Task: estimate the PBEsol result for orthorhombic W2Ru5Ni in Amm2.
Answer: D(E) averaged from about 0.2 eV below to about 0.2 eV above E_F 0.680 states/eV per atom, G_VRH 174.4 GPa, VRH-averaged elastic modulus E 444.8 GPa, Poisson's ratio (Voigt–Reuss–Hill average) 0.276, polycrystalline longitudinal sound velocity 6.271 km s⁻¹ and polycrystalline transverse sound velocity 3.491 km s⁻¹